First-principles data

Within r2SCAN, a neutral vacant copper site (site 3 of 5) in monoclinic Ni-Cu compound NiCu7 (P2/m, No. 10) (supercell of 32 atoms, under nickel-rich conditions) is found to have a defect formation energy of 1.48 eV.
Within r2SCAN+D3(BJ), a neutral Si vacancy (site 2 of 2) in Mg3Y2Si3N8 (Pm) (32-atom cell, from the pure elements) (remark: doubtful: it includes the strain energy of another functional's geometry) is found to have a defect formation energy of 11.10 eV.
Within PBEsol, a neutral vacant gallium site (site 4 of 6) in trigonal Ga3PAs2 (P3m1, No. 156) (36 atoms per supercell, pure elements as reference) (remark: doubtful) is found to have a defect formation energy of 2.94 eV.
A neutral S-on-Se antisite (site 2 of 5) in a sheet of Hf2TaSSe5 (27-atom cell, from the pure elements) was studied in r2SCAN+D3(BJ)+SOC (remark: doubtful: it includes the strain energy of another functional's geometry), where its defect formation energy equals -0.48 eV.
A neutral hydrogen interstitial defect in orthorhombic Sc5AlN6 (scandium aluminum nitride) (Cmmm, No. 65) (24 atoms per supercell, pure elements as reference) was studied in HSE06 (remark: doubtful: it includes the strain energy of another functional's geometry), where its defect formation energy equals 1.19 eV.
A neutral vacant palladium site (next to 4 Sb) in tetragonal Pd2BaPSb (I4/mmm, No. 139) (30 atoms per supercell, pure elements as reference) was studied in r2SCAN, where its defect formation energy equals 1.06 eV.
A neutral Os-on-Ge antisite (next to 6 Os and 3 Sc) in ScOsGe (P-62m) (27-atom cell, from the pure elements) was studied in HSE06 (remark: doubtful: it includes the strain energy of another functional's geometry), where its defect formation energy equals 3.41 eV.
Within MS-PBEl, a neutral Rh vacancy in LaRhPdSbAs (P4/nmm) (30-atom cell, from the pure elements) (remark: doubtful: it includes the strain energy of another functional's geometry) is found to have a defect formation energy of 1.65 eV.
Neutral antisite antimony on the aluminum sublattice (site 2 of 2) in triclinic Al2Ga4AsSb5 (P1, No. 1) (36 atoms per supercell, pure elements as reference) was studied in HSE06 (remark: doubtful: it includes the strain energy of another functional's geometry), where its defect formation energy equals 2.33 eV.
Within r2SCAN+SOC, a neutral As vacancy in Sc3CAs (Cmcm) (30-atom cell, from the pure elements) is found to have a defect formation energy of 4.08 eV.
Within HSE06, a neutral Nb vacancy in Ta2NbRu (Fm-3m) (32-atom cell, from the pure elements) (remark: doubtful: it includes the strain energy of another functional's geometry) is found to have a defect formation energy of 1.75 eV.
A neutral Ge-on-Sn antisite in SnGe10Si (P3m1) (48-atom cell, from the pure elements) was studied in r2SCAN+rVV10, where its defect formation energy equals -0.29 eV.